Computed values

When AuCu3Sn4 intermetallic (space group #5) is calculated with LDA, the density of states within about 0.4 eV of the Fermi level is 0.328 states/eV per atom.

When a neutral N interstitial in TaVN (space group P4/nmm) (24-atom cell) is calculated with LDA, the density of states within about 0.4 eV of the Fermi level is 0.445 states/eV per atom.

When SbAs7 (space group #6) is calculated with PBE+D3(BJ), the density of states within about 0.4 eV of the Fermi level is 0.165 states/eV per atom.

We ran r2SCAN on TaSi3C4 (space group #156) and found that its density of states within about 0.4 eV of the Fermi level is 0.202 states/eV per atom.

We ran LDA on Sb substituting for Te in Hf2SSe2Te (space group P3m1) (1 in 4) and found that its density of states within about 0.4 eV of the Fermi level is 0.503 states/eV per atom.

We ran GFN1-xTB (tight binding) on a neutral Si vacancy (site 3 of 5) in Si5C (space group C2/m) (24-atom cell) and found that its density of states within about 0.4 eV of the Fermi level is 0.370 states/eV per atom.

We ran PBE on P substituting for C (next to 6 Hf) in Hf3NbC4 (space group R-3m) (1 in 16) and found that its density of states within about 0.4 eV of the Fermi level is 0.229 states/eV per atom.

When Va_Nb (q = 0) in HfNbCN (space group #160) (simulation box of 28 atoms) is calculated with PW91, the density of states within about 0.4 eV of the Fermi level is 0.256 states/eV per atom.